Mo3Al (Pm-3n), Cr3Si-type structure, in tension along [111], other stresses relaxed | GGA-PBEsol | true stress at 1% tensile strain: 2.85 GPa | true stress at 2.5% tensile strain: 6.91 GPa | true stress at 5% tensile strain: 13.2 GPa | true stress at 7.5% tensile strain: 18.6 GPa | true stress at 10% tensile strain: 23.3 GPa | true stress at 12.5% tensile strain: 27.2 GPa
rutile titanium dioxide (P42/mnm, no. 136), osmium substituting for titanium (Os_{Ti}), -1 charge state, S = 1/2, approximate C2h symmetry | PBEsol on HSE06 geometries | total oxygen spin population: 0.29 electrons | total osmium spin population: 0.67 electrons | total titanium spin population: 0.05 electrons
GaP (gallium phosphide), zirconium substituting for gallium (Zr_{Ga}), charge -1, spin 1, about Td symmetry, nucleus: P with 4 Ga at 2.35 to 2.36 Å, 5.98 Å from the atom with the most spin, mean of 12 alike | DD-PBE0 on HSE06 geometries (remark: a mean over unlike nuclei or directions; the isotropic part lacks core polarization) | ³¹P Fermi contact hyperfine constant: 7.62 MHz | ³¹P anisotropic hyperfine coupling constant b (A∥ = a + 2b): 0.76 MHz
Si–N bond cleavage in Si(NH2)2(OH)-NHSiH3 (silicon nitride cluster model) via acid hydrolysis with aqueous H3O⁺, with 6 extra explicit water molecules and 1 M etchant, via an associative route | B3LYP-D4/C-PCM (remark: this method missed its lab check; probably overstates the barrier, as another protonated group would leave first; ωB97M-V's Si-N barriers are far below those from measured etch rates) | free energy difference at 25 °C between the two points that fix the ωB97M-V barrier (upper minus lower): 54.9 kJ/mol
the reaction Rh(C2H4)2(acac)* → Rh(C2H4)(acac)* + C2H4* on Rh(111) precovered with 10.2 O per nm², 1.57 nm² cell, acac: acetylacetonate | optB88-vdW//rev-vdW-DF2 (remark: the same calculation in rev-vdW-DF2 missed its lab check on clean surfaces' barriers; it binds differently on the clean surface; the clean surface's value is doubtful) | ΔΔE_TS (covered − clean, each vs. gas phase): 1.26 eV
Zn4SeS3 (P-43m), B on Zn's site, an ordered alloy | HSE06 + a hydrogenic model with r²SCAN's band mass (remark: the host's gap may be too narrow; this method missed its lab check) | E(+/0) - E_VBM: 3.00 eV | donor ionization energy (+/0): 0.03 eV
SiH3CH3* → CH3* + SiH3* on Si-terminated CoSi2(111) with 16.1 preadsorbed Si atoms/nm², A = 1.12 nm² | r²SCAN+rVV10//rev-vdW-DF2 (remark: not checked against measurements) | ΔE of reaction with adsorbates at infinite separation: -1.23 eV
gaseous thionyl chloride (SOCl2), O atom (bonded to S), free molecule | CCSD(T) with a fixed core hole on r²SCAN+rVV10 geometries | ΔBE(O 1s) vs. gas-phase H2O (reference O bonded to 2 H): -0.80 eV
germanium monovacancy near the interface of Al2O3 with the (001) face of germanium, 0.6 Å into the Ge from interface 1, the upper (001) face of Ge against Al2O3, at a site bonded to 2 Ge + 2 O, Fermi level at the VBM of Ge, against Ge | r²SCAN (remark: one site in one model; the defect moves or rebonds away from this site; its rebonding leaves an atom further out short of a bond; not converged with the cell's size; not checked against measurements) | E_f (q = -3): 2.25 eV | E_f (q = -4): 2.38 eV
Ru(0001), with a quarter layer of O in hcp hollows (2×2), N atom (bonded to 2 C and Si, and to Ru of the surface; one of 2 alike) of intact adsorbed SiH2(NMe2)2, coverage 0.99 per nm² | PBEsol ΔSCF on r²SCAN+rVV10 geometries (remark: its lab check passed, but had no case like this; at best metastable, as a reacted form is lower; a bond of the surface opens) | N 1s binding energy (referenced to the Fermi level, calibrated to one measured line): 398.26 eV
amorphous Ga-Zn oxide (Ga:Zn = 1:2), Ga atom (with a share of the trapped electrons; neighbours O at 1.93, 1.96 and 2.01 Å; nearest metal Zn at 2.57 Å; 1.7 Å from the defect) at an O vacancy holding one H (charge -1; as H on metal; the missing O was bonded to 1 Ga and 3 Zn; nearest metals Zn at 1.3 Å, Ga at 1.7 Å, Zn at 2.0 Å, Zn at 2.1 Å and Zn at 3.2 Å) | r²SCAN ΔSCF (remark: not checked against measurements; a learned potential made the glass; it may ionize in a larger cell; metals trap two of the electrons, and in HSE06 such forms are almost never as stable as charge +1; without the cell's charged background, about 0.2 eV higher per unit of positive charge) | Ga 2p core-level binding energy shift relative to the Ga average in the defect-free film: -0.67 eV
dissociation of adsorbed cyclo[C(O)CH2CH2CCHCH2CH2CH] into cyclo[C(O)CCH2CH2CHCCH2CH2]* and H* on Pt(111) | rev-vdW-DF2 (remark: this method missed its lab check) | reaction barrier measured from the adsorbed reactant: 0.51 eV
Al(Me-amd)(C2H5) adsorbed on Al/Cu-terminated η2-CuAl(001) (axes b < c < a), Me-amd: N,N'-dimethylacetamidinate | rev-vdW-DF2 (remark: this method missed its lab check) | reaction energy to form it from solid aluminum and gaseous CH4, NH3 and H2: 2.64 eV
4H-silicon carbide (P63mc, no. 186), tantalum substituting for silicon (Ta_{Si}), 4H polytype, charge 0, spin 1/2, on the quasi-cubic site of Si, about C1 symmetry, nucleus: Si with 4 C at 1.85 to 1.89 Å, 3.15 Å from the atom with the most spin, mean of 2 alike | DD-PBE0 on HSE06 geometries (remark: not fully relaxed) | site spin magnetisation (Voronoi-cell integration): 0.018 electrons
Co substituting for Mo next to O substituting for S in free-standing single-layer 2H-MoS2 | rev-vdW-DF2 (remark: such values missed their lab check) | E(-/2-) - E_VBM: 2.59 eV | E_CBM - E(-/2-): -0.86 eV | charge-state transition energy E(-1/-2) on the absolute vacuum scale: -3.57 eV
α-quartz silica (P3221, no. 154), arsenic substituting for silicon paired with zirconium substituting for silicon (As_{Si}–Zr_{Si}), charge 0, spin 1/2, about C1 symmetry, nucleus: O with 1 Si at 1.63 Å and 1 As at 1.79 Å, 1.79 Å from the atom with the most spin | DD-PBE0 on HSE06 geometries (remark: this charge is never the stable one) | ¹⁷O hyperfine coupling (A_xx + A_yy + A_zz)/3: -144 MHz | uniaxial hyperfine constant b of the oxygen-17 nucleus (A∥ = a + 2b): -31.8 MHz | ¹⁷O NQCC: -6.70 MHz | site spin magnetisation (Voronoi-cell integration): 0.184 electrons
TiN(100) slab, initially bare, with I surface coverage of 8.4 atoms per square nanometre, reaction I(g) → I(surface), cell area 0.71 nm² | r²SCAN+rVV10 (remark: not checked against measurements) | average reaction energy from zero to this coverage: -2.39 eV
monoclinic hafnia (P21/c, no. 14), sulfur substituting for oxygen paired with the hydrogen interstitial (S_{O}–H_{i}), on O bonded to 3 Hf at 2.08 Å on average, magnetization 1 μB per cell at charge 0 and 0 μB per cell at charge -1 | DD-r²SCAN + one-dimensional multiphonon theory with HSE06 coupling (remark: one charge is never the lowest (negative U); from an extrapolated curve; depends on where the coupling is taken; such values missed their lab check badly, and real capture can be far faster) | direct non-radiative multiphonon capture cross-section for electrons at 300 K, defect initially in charge state 0: 1.1e-17 cm²
aqueous oxidation of the Si-Si bond of SiH3-SiH3 (a cluster model of silicon) by H2O2 with HCl, multi-step oxidation pathway, 3 extra explicit waters, 1 mol L⁻¹ pre-associated etchant | PBE0-D3(BJ)/SMD//B3LYP-D4 (remark: this method missed its lab check; in ωB97M-V/SMD it lies below a neighboring minimum, so is no barrier from that side) | TS2 free energy at 25 °C referenced to infinitely separated reactants (Si-O bond making, Si-Si and O-O bond breaking): 127.7 kJ/mol
C on Ga's site with added H near the interface of Al2O3 on GaN(0001), 3.3 Å inside GaN from interface 1, Al2O3/GaN on the (0001) Ga face | HSE (remark: one site in one model; the passivant doesn't stay bonded at the defect; this method missed its lab check) | C-13 Fermi-contact coupling constant of the atom with the highest spin density, charge state +3: 142.9 MHz
fluorinated α-Al2O3(0001), with 10.2 F per nm², ligand transfer F* + Si(CH3)3(NMe2) → NMe2* + SiF(CH3)3, which hands NMe2 to a top Al atom (originally bonded to 2 O and 2 F), 1.37 nm² cell | rev-vdW-DF2//r²SCAN+rVV10 (remark: not checked against measurements; the starting site has a lower form) | pre-reaction adsorption energy, negative for a bound state: -1.35 eV | energy of reaction between the separated reactants and the separated products: -0.27 eV | reaction energy to the adsorbed products, referenced to the separated reactants, excluding desorption: -0.35 eV | ΔE_des of the gaseous product: 0.08 eV
a-InGaZnO (In:Ga:Zn = 10:1:1), In atom (bonded to 6 O; 3.55 Å from the defect) at interstitial H (charge -1; as H on metal; nearest metals Ga at 1.6 Å, In at 2.9 Å, In at 3.1 Å, Zn at 3.2 Å and In at 3.3 Å) | r²SCAN (remark: not checked against measurements; a learned potential made the glass; the structure isn't a minimum in HSE06; usually not the lowest form at this charge; without the cell's charged background, about 0.2 eV higher per unit of positive charge; with the core hole its sign may differ) | initial-state In 1s core-level binding energy shift relative to the In average in the defect-free film: 0.12 eV | In 1s binding energy shift in the initial-state approximation, relative to the same atom without the defect: -0.07 eV
a single Sb adatom on monolayer MoTe2 | rev-vdW-DF2 (remark: not checked against measurements) | adsorption energy referenced to the isolated gas-phase atom (negative if bound): -0.574 eV
bixbyite indium(III) oxide, magnesium substituting for indium paired with nitrogen substituting for oxygen (Mg_{In}–N_{O}), charge +1, spin 1/2, on the In site with 6 O at a mean 2.19 Å, about C1 symmetry, nucleus: O with 1 Mg at 2.03 Å and 3 In at 2.13 to 2.23 Å, 3.16 Å from the atom with the most spin | HSE | ¹⁷O hyperfine coupling (A_xx + A_yy + A_zz)/3: -6.33 MHz | uniaxial hyperfine constant b of the oxygen-17 nucleus (A∥ = a + 2b): -3.38 MHz | ¹⁷O NQCC: 3.43 MHz | asymmetry of the EFG tensor: 0.83 | site spin magnetisation (Voronoi-cell integration): 0.020 electrons | PAW-sphere s spin population of the atom: 0.001 electrons